Simulation summary

When monoclinic Co3TeO8 (C2/m, monoclinic) is calculated with r2SCAN+U+rVV10, the Co 3d orbital occupancy per atom is 7.1, the mean energy of the filled cobalt 3d states measured from the valence band edge is -2.71 eV, the Te 5s orbital occupancy per atom is 0.8, the mean energy of the filled tellurium 5s states measured from the valence band edge is -10.07 eV, the Te 5p orbital occupancy per atom is 1.2 and the mean energy of the filled tellurium 5p states measured from the valence band edge is -6.31 eV.

When CeAmIn6 (P4/mmm) is calculated with r²SCAN, the Am 5f orbital occupancy per atom is 6.7, the occupied Am 5f band center relative to the Fermi level is -0.81 eV, the In 5s orbital occupancy per atom is 1.1, the occupied In 5s band center relative to the Fermi level is -5.23 eV, the In 5p orbital occupancy per atom is 1.8 and the occupied In 5p band center relative to the Fermi level is -2.65 eV.

When trigonal Ag2NpBr6 (P-31m, trigonal) is calculated with r2SCAN+rVV10, the Ag 4d orbital occupancy per atom is 9.9, the mean energy of the filled silver 4d states measured from the valence band edge is -2.24 eV, the Np 6d orbital occupancy per atom is 2.2, the Np 5f orbital occupancy per atom is 3.9, the mean energy of the filled neptunium 5f states measured from the valence band edge is -1.08 eV and the Br 4p orbital occupancy per atom is 5.3.

When triclinic BiCu2F6 (P-1, triclinic) is calculated with r2SCAN+U, the F 2p orbital occupancy per atom is 5.7 and the mean energy of the filled fluorine 2p states measured from the valence band edge is -5.44 eV.

When orthorhombic Ce3HfO7 (Cmcm, orthorhombic) is calculated with r2SCAN+U, the Ce 4f orbital occupancy per atom is 1.0.

When cubic TiMn (Fd-3m, cubic) is calculated with r²SCAN, the Ti 3d orbital occupancy per atom is 3.0, the occupied Ti 3d band center relative to the Fermi level is -1.26 eV, the Mn 3d orbital occupancy per atom is 5.5 and the occupied Mn 3d band center relative to the Fermi level is -2.79 eV.

When monoclinic Zr5TiNi6 (C2/m, monoclinic) is calculated with r²SCAN, the Zr 4d orbital occupancy per atom is 3.1, the occupied Zr 4d band center relative to the Fermi level is -2.36 eV, the Ti 3d orbital occupancy per atom is 3.0, the occupied Ti 3d band center relative to the Fermi level is -2.53 eV, the Ni 3d orbital occupancy per atom is 8.8 and the occupied Ni 3d band center relative to the Fermi level is -2.54 eV.

When monoclinic RbCl2F8 (C2/m, monoclinic) is calculated with r²SCAN, the Rb 4p orbital occupancy per atom is 6.0, the mean energy of the filled rubidium 4p states measured from the valence band edge is -7.79 eV, the Cl 3p orbital occupancy per atom is 3.2, the mean energy of the filled chlorine 3p states measured from the valence band edge is -5.44 eV, the F 2p orbital occupancy per atom is 5.4 and the mean energy of the filled fluorine 2p states measured from the valence band edge is -2.86 eV.

We ran r2SCAN+rVV10 on monoclinic Rb8I4Br3 (C2/m, monoclinic) and found that its Rb 4p orbital occupancy per atom is 6.0, its mean energy of the filled rubidium 4p states measured from the valence band edge is -12.98 eV, its I 5p orbital occupancy per atom is 5.8, its mean energy of the filled iodine 5p states measured from the valence band edge is -4.09 eV, its Br 4p orbital occupancy per atom is 5.8 and its mean energy of the filled bromine 4p states measured from the valence band edge is -4.40 eV.

We ran r²SCAN on KCr4VSe8 (P-1) and found that its Se 4p orbital occupancy per atom is 4.7 and its mean energy of the filled selenium 4p states measured from the valence band edge is -3.12 eV.

When tetragonal La5Ag2Sb (I4/mcm, tetragonal) is calculated with r²SCAN, the La 5d orbital occupancy per atom is 2.3, the occupied La 5d band center relative to the Fermi level is -1.42 eV, the La 4f orbital occupancy per atom is 0.1, the occupied La 4f band center relative to the Fermi level is -1.27 eV, the Ag 4d orbital occupancy per atom is 9.7 and the occupied Ag 4d band center relative to the Fermi level is -5.18 eV.

When triclinic Tl6MoBr12 (P-1, triclinic) is calculated with r2SCAN+rVV10, the Tl 6p orbital occupancy per atom is 0.9 and the occupied Mo 4d band center relative to the Fermi level is -3.19 eV.

When hexagonal CeAuPb (P63/mmc, hexagonal) is calculated with r²SCAN, the Pb 6s orbital occupancy per atom is 1.5, the occupied Pb 6s band center relative to the Fermi level is -9.06 eV, the Pb 6p orbital occupancy per atom is 3.0 and the occupied Pb 6p band center relative to the Fermi level is -2.34 eV.

When trigonal AgCuSnF6 (P-31c, trigonal) is calculated with r²SCAN, the Cu 3d orbital occupancy per atom is 9.9.

When cubic CsMn(CN)3 (Fm-3m, cubic) is calculated with r²SCAN, the Cs 5p orbital occupancy per atom is 6.0, the occupied Cs 5p band center relative to the Fermi level is -9.15 eV, the Mn 3d orbital occupancy per atom is 5.6, the occupied Mn 3d band center relative to the Fermi level is -2.83 eV, the C 2p orbital occupancy per atom is 2.5 and the occupied C 2p band center relative to the Fermi level is -5.32 eV.